Simulation summary

ZnO(10$\bar{1}$0) (wurtzite), fluorinated, 11.9 F per square nanometre, surface Zn atom (bonded to 3 O, and to Cl of the adsorbate; 2.6 Å below the adsorbate-free surface's top heavy atom) beside reacted TiCl4 (split into Cl3Ti (on F, O and Zn) and Cl (on Zn)), θ = 0.75 nm⁻²; r2SCAN ΔSCF on r2SCAN+rVV10 geometries (remark: its lab check passed, but had no case like this; the surface is metastable, as it has a lower form; its calibration, in a metal, may not carry over; other products may be lower); core-level Zn 2p3/2 binding energy (from the vacuum level of the adsorbate-free surface, calibrated to one measured line): 1028.15 eV